r2SCAN predicts that tetragonal Ga5HfRu (P4/mmm) has a density of states N(E) averaged over approximately EF ± 0.2 eV of 0.335 states/eV per atom. HSE06 predicts that tetragonal AlNi2Pd (P4/mmm) (ε_[001] = -0.5%, uniaxial) has a density of states N(E) averaged over approximately EF ± 0.2 eV of 0.235 states/eV per atom, a spin polarisation of the electronic states near the Fermi level of 6.04 %, a maximum site-projected spin moment of 0.770 μB, a strain energy per atom of 0.161 meV/atom and a uniaxial stress (+ tensile, − compressive) of -0.867 GPa. HSEsol gives TiW2CN2 (Cm) a density of states N(E) averaged over approximately EF ± 0.2 eV of 0.046 states/eV per atom. PBEsol predicts that orthorhombic H2HfSe (Pmn2_1) (+2% strain along [100], no Poisson relaxation) has a density of states N(E) averaged over approximately EF ± 0.2 eV of 0.009 states/eV per atom, a strain energy per atom of 3.315 meV/atom and a uniaxial stress (+ tensile, − compressive) of 4.476 GPa. HSE06 gives tetragonal Cd2HfZn3 (P4/mmm) (lattice parameters set to Mg2HfZn3 values) a density of states N(E) averaged over approximately EF ± 0.2 eV of 0.226 states/eV per atom. r2SCAN gives trigonal ordered W0.25Mo0.75N (P-3m1) a density of states N(E) averaged over approximately EF ± 0.2 eV of 0.343 states/eV per atom. r²SCAN+D3(BJ)-ATM+SOC gives rhombohedral AsLaNZn (R3m) a density of states N(E) averaged over approximately EF ± 0.2 eV of 0.775 states/eV per atom and a mean carrier speed at the Fermi energy of 2.732 10⁵ m/s. AM05 gives hexagonal AsAuMg (P6_3mc) a density of states N(E) averaged over approximately EF ± 0.2 eV of 0.198 states/eV per atom. LDA gives tetragonal PtWZr6 (I4/mmm) a density of states N(E) averaged over approximately EF ± 0.2 eV of 1.163 states/eV per atom. LDA gives tetragonal Al5Ir4Rh (P4/m) a density of states N(E) averaged over approximately EF ± 0.2 eV of 0.295 states/eV per atom. PBEsol gives tetragonal ordered Sn0.5Ge3.5C (I-4m2) (+2% equibiaxial strain in (100), other strain components zero) (remark: doubtful) a density of states N(E) averaged over approximately EF ± 0.2 eV of 0.199 states/eV per atom. r2SCAN predicts that hexagonal CuGeHf (P6_3/mmc) has a density of states N(E) averaged over approximately EF ± 0.2 eV of 0.325 states/eV per atom.